DFT results

[MACE-MPA-0 (machine-learned potential)] orthorhombic YNiPtB2C in Cmmm, orthorhombic, 2/2 superlattice: energy of formation = -0.58 eV per atom
[LDA] Janus SnSeS in P3m1, 1 + 1 superlattice: volume = 23.2 Å³ per atom
[PET-OMat-S (machine-learned potential)] tetragonal Ca2GeSiN4 in I-4, tetragonal: volume = 12.9 Å³ per atom
[PBEsol] tetragonal Tb2CuInC (terbium copper indium carbide) in P4/mmm, tetragonal: net moment = 2.48 μB per atom
[HSE12s] cubic Zr-Pt-Pd compound Zr6PtPd in Pm-3, cubic: density of states within about 0.4 eV of the Fermi level = 0.843 states/eV per atom
[rSCAN] PdCuTe2Se2 in P2/m, 1 + 1 superlattice: density of states within about 0.4 eV of the Fermi level = 0.518 states/eV per atom
[PBEsol] hexagonal MoAs2 (molybdenum arsenide) in P63/mmc, hexagonal: reflectance at 589 nm = 44.95 %, refractive index at 589 nm = 4.181, extinction coefficient at 589 nm = 1.881, refractive index at 193 nm = 1.324, extinction coefficient at 193 nm = 2.525
[r2SCAN] SrPd2GaSi in P4/nmm: energy of formation = -0.77 eV per atom